First-principles data

r2SCAN+rVV10 predicts that the etch step CHF3(g) → CHF2 (on 1 As) + F (on 1 Ga) (CHF3 breaking its C-F bond) on clean In0.5Ga0.5As(110) surface (computational cell spanning 1.46 nm² in the surface plane) (remark: the alloy is an ordered stand-in; charges from the smooth valence density) has a total Bader charge of the gas-derived atoms at the transition state of -0.24 e and an overall Bader (AIM) charge on the atoms of gas-phase origin with the products adsorbed on the surface of -1.00 e.
r2SCAN+rVV10 gives the etch step (*O)3Si(OCH3) + HF(g) → (*O)2SiF(OCH3) + *OH (HF breaking the Si-O back bond) on α-cristobalite SiO2(101) with 4.9 OCH3 per nm² (1.63 nm² cell) (remark: the product has a lower form; charges from the smooth valence density) an overall Bader (AIM) charge on the atoms of gas-phase origin with the products adsorbed on the surface of -0.18 e.